Simulation summary

According to r2SCAN (CP2K, on a learned potential's structure, f shell: True), a Σ17(410) grain boundary in Cu with substitutional S at the loose site has a specific resistance of 0.753 fΩ m².

According to LDA (CP2K, on a learned potential's structure, grid ry: 600, mesh ang: 28, transmission mesh ang: 130), a Σ3 (110) twist boundary in molybdenum with interstitial carbon at position 1 has a specific resistance of 1.388 fΩ m².

According to LDA (SIESTA, on a learned potential's structure, single-ζ), the C-doped Ru (10-14) GB (interstitial site 1) has a specific resistance of 0.637 fΩ m².

According to LDA (CP2K, on a learned potential's structure, mesh ang: 28, transmission mesh ang: 130), the Ru (20-21) grain boundary has a specific resistance of 0.481 fΩ m².

At the LDA (CP2K, unrelaxed, basis: double-ζ polarised, mesh ang: 28, transmission mesh ang: 130) level, the pristine Σ9(221) Cu GB shows a specific resistance of 0.252 fΩ m².

According to LDA (CP2K, on a learned potential's structure), the C-doped Ir Σ13(320) GB (interstitial site 1) has a specific resistance of 0.446 fΩ m².

At the LDA (SIESTA, on a learned potential's structure, single-ζ) level, a Σ7(123) GB in Mo shows a specific resistance of 0.743 fΩ m².

According to r2SCAN (our DFT code, on a learned potential's structure, lead ang: 27, mesh ang: 28, transmission mesh ang: 130), Mo Σ11(113) GB + S (interstitial, site 2) has a specific resistance of 1.030 fΩ m².